PET-OMAD-S (machine-learned potential) gives AgFPbSe (No. 129) a V/N of 19.5 Å^3/atom.
DFT-PBEsol predicts that BaFeSO6 (P312) has a magnetic moment of 0.22 μ_B/atom.
DFT-HSE06 gives CoMnNi₈Pd₂ (No. 107) a density of states within about 0.4 eV of the Fermi energy of 0.382 states/eV per atom, a spin polarization near E_F of -38.24 % and a largest atomic spin magnetic moment of 4.030 μ_B.
DFT-PBEsol predicts that C₄Ta₃ (No. 71) has a calculated bandgap of 0.00 eV.
DFT-r2SCAN predicts that Ge₄HfRu₄Zr₂ (No. 71) has a V/N of 16.4 Å^3/atom.
DFT-r2SCAN predicts that BeCdHgS3 (P3m1) has a Θ_D (elastic) of 218.2 K.
M06-HF gives AlCsTe₂ (No. 71) (external pressure of 8 GPa) a calculated bandgap of 6.51 eV.
DFT (LDA) predicts that F₆SrTi (No. 166) has a calculated bandgap of 4.27 eV.